First-principles data

* Ca₃Ag₈In (R3m, #160): r2SCAN meta-GGA volume 21 Å³/atom
* gallium orthoniobate (I-4, #82): r2SCAN+rVV10 electrons per atom (filled shells, Ga 4s) 0.4, band centre from the valence band top (filled shells, Ga 4s) -5.21 eV, electrons per atom (filled shells, Ga 4p) 0.7, band centre from the valence band top (filled shells, Ga 4p) -2.93 eV, electrons per atom (filled shells, Nb 4d) 2.6, band centre from the valence band top (filled shells, Nb 4d) -2.60 eV